Simulation summary

When CuAgP2N4 (space group I-4) (1 + 1 superlattice) is calculated with PBEsol (remark: doubtful: two programs disagree under PBEsol), the formation energy is -0.21 eV per atom.